First-principles data

Within HISS, a Si dangling bond (backed by three N) with added H near the interface of SiO2 on Si3N4 (6.8 angstroms inside the Si3N4 (amorphous) from interface 1) (remark: one site in one model; shallow levels aren't counted; a lower structure may be missing) is found to have an equilibrium charge state over the entire bandgap of amorphous Si3N4 of 0.00 e.